Computed values

Q: What does WC give for tetragonal Co1 Fe14 Ni1 [I4/mmm]?
A: The density of electronic states g(E) within roughly 0.4 eV on either side of the Fermi level is 0.975 states/eV per atom, the spin polarization near the Fermi level is 8.28 % and the maximum local spin moment is 2.403 μB.

Q: What does vdW-DF-C09 give for rhombohedral O8 Ta1 V3 [R-3]?
A: The density of electronic states g(E) within roughly 0.4 eV on either side of the Fermi level is 0.587 states/eV per atom, the spin polarization near the Fermi level is 98.19 % and the maximum local spin moment is 1.329 μB.